DFT results

| compound | space group | case | theory | result |
|---|---|---|---|---|
| orthorhombic nickel monosilicide | Pnma, no. 62 | +2.4% (001) biaxial strain | PBE | density of states within about 0.2 eV of the Fermi level 0.248 states/eV per atom |
| MnFeCo3Ni3 | P4mm, no. 99 | - | PBE | formation energy -0.03 eV per atom |